Calculated properties

Formula, Symmetry, Case, Theory, Remark, Result
Hf2Sn, Cmmm, (100) in-plane biaxial strain of +1%, HSE06, -, D(E) averaged from about 0.2 eV below to about 0.2 eV above EF 0.518 states/eV per atom; elastic strain energy 1.878 meV atom⁻¹; avg. in-plane stress (+ = tension) 1.329 GPa
tetrabromosilane (SiBr4), I-42m, -, r2SCAN+D3(BJ), -, wavenumber of the lowest-lying optical phonon at the Brillouin zone centre (negative if imaginary) 38.98 cm-1
VNiC, P-62m, -, HSE06, -, calculated E_gap 0.00 eV
CdHgZn4S4Se2, Cm, -, Stillinger-Weber (force field), -, S-wave velocity of the polycrystalline material 2.357 km s⁻¹; θD from elastic constants 278.5 K
ZnPt, Pm-3m, -, optB88-vdW, doubtful, average vF 5.521 10⁵ m/s
ZnIn2GeO6, R-3, -, PBEsol, -, wavenumber of the lowest-lying optical phonon at the Brillouin zone centre (negative if imaginary) 110.2 cm-1; one-third of the trace of the high-frequency dielectric tensor 5.008; average lattice thermal conductivity at 300 K 3.553 W m⁻¹ K⁻¹; κL perpendicular to c at 300 K 3.698 W m⁻¹ K⁻¹; isotropic average of the lattice thermal conductivity tensor at 300 K in the absence of isotopic disorder 3.563 W m⁻¹ K⁻¹; static refractive index n(0) averaged over directions 2.238
TiSi4C5, P3m1, -, AK13, doubtful, mh* (harmonic average over directions) 0.698 m_e
Cd2SnPbGe2P2As2, P1, "+1.6% equibiaxial strain in (100), other strain components zero", HSE06, -, elastic strain energy 4.777 meV atom⁻¹; avg. in-plane stress (+ = tension) 1.858 GPa
Si4CGe3, Amm2, -, r2SCAN+SOC, -, D(E) averaged from about 0.2 eV below to about 0.2 eV above EF 0.053 states/eV per atom
HgTl2PbCl4, C2/m, (100) in-plane biaxial strain of -3%, r2SCAN, -, maximum distance from Cl to its first-shell neighbors 3.162 Å; lattice strain perpendicular to the (100) planes 5.060 %
Os2S5, C2/m, -, MACE-MPA-0 (machine-learned potential), -, isotropic shear modulus μ (Hill approximation) 22.77 GPa; modulus of elasticity (Hill average) 59.93 GPa; Poisson's ratio from the Hill-averaged bulk and shear moduli 0.316; polycrystalline P-wave velocity 3.666 km s⁻¹; S-wave velocity of the polycrystalline material 1.902 km s⁻¹; θD from elastic constants 232.1 K
Ag3AuSn2, P-3m1, -, HSE06, -, mean atomic volume 20.2 Å3/atom